According to PBEsol, MoCo4 [I4/m, no. 87] has an elastic constant C13 of 207.0 GPa, an elastic constant C33 of 357.4 GPa, an elastic constant C44 of 171.2 GPa, a largest atomic spin magnetic moment of 0.947 μB, a ν_VRH of 0.293 and a vL (polycrystal) of 6.425 km/s. According to PBEsol, Hf2ZnN [R-3m, no. 166] has an elastic constant C13 of 103.7 GPa, an elastic constant C33 of 231.7 GPa, an elastic constant C44 of 90.62 GPa, a ν_VRH of 0.261, a vL (polycrystal) of 4.732 km/s and a transverse wave speed cT in a polycrystalline solid of 2.692 km/s.